Simulation summary

When AgAlSiTe4 [I-4] is calculated with PET-OMAD-S (machine-learned potential), the B0 is 32 GPa.